- C15H15N3OS (space group P-1, no. 2): HSE06 calculated least direct gap 3.38 eV, calculated band gap with spin-orbit coupling 3.30 eV
- Ga2TiO5 (space group P21, no. 4): r2SCAN shear modulus 76.7 GPa, Young's modulus 204 GPa, Poisson ratio 0.33, density 5.02 g/cm³, hydrostatic bulk modulus 197 GPa, universal anisotropy index 0.40
- perovskite SmMnO3: r2SCAN+U electron effective mass 1.30 electron masses
- RbMgFe2Cl8 (space group C2/m, no. 12): r2SCAN mean spins with what they induce (Fe) 4.49 μB
- RaLa2CoS5 (space group I4/mcm): r2SCAN energy above hull 0.0 meV/atom, cohesive energy 5.27 eV/atom, density 5.44 g/cm³, formation energy with spin-orbit coupling -2.065 eV/atom
- EuZnSb2 (space group P4/nmm, no. 129): r2SCAN+rVV10 plasma frequency 2.22 eV, rms Fermi velocity 3.29 ×10⁵ m/s, resistivity times mean free path 47.1 ×10⁻¹⁶ Ω m², lowest plasma frequency 0.56 eV, highest plasma frequency 2.69 eV, resistivity times mean free path along best axis 33.1 ×10⁻¹⁶ Ω m²
- CoNi2Zn (space group Cmmm): r2SCAN magnetic moment 0.70 μB per atom
- BaCu2Zn (space group R3m, no. 160): r2SCAN nearest neighbours (Cu–Cu) 2.49 Å, nearest neighbours (Cu–Zn) 2.51 Å, nearest neighbours (Ba–Cu) 3.17 Å
- CaPdZnGa2 (space group I-4m2, no. 119): r2SCAN absorption of a small sphere in water (400 to 700 nm) 32 μm²/μm³, absorption of a small sphere in water (700 to 1350 nm) 4.4 μm²/μm³
- C9H11O3N (space group P1, no. 1): r2SCAN+rVV10 shifted to the HSE06 gap refractive index at long wavelengths 1.71, electronic permittivity 2.92, refractive index at 589 nm 1.75, birefringence at long wavelengths 0.333, birefringence at 589 nm 0.375, Abbe number 25
- YAg3 (space group Pm-3n, no. 223): r2SCAN mean Bader charge (Y) 1.70 e, mean Bader charge (Ag) -0.57 e
- ScMg2TiCu4 (space group P4/mmm, no. 123): r2SCAN permittivity at 633 nm (ε1) -2.5, permittivity at 633 nm (ε2) 12
- Cs2ZnGeTe4 (space group I-42m, no. 121): HSE06 calculated least direct gap 1.86 eV, calculated band gap with spin-orbit coupling 1.06 eV, calculated least direct gap with spin-orbit coupling 1.84 eV
- Rb2(O2)Br (space group C2/m, no. 12): r2SCAN+rVV10 distance to the next valence band of its spin 0.45 eV
- Sr3Al2TiO8 (space group P-3m1): r2SCAN electron effective mass 5.20 electron masses
- LiSrMnCl6 (space group C2): HSE06 calculated least direct gap 1.83 eV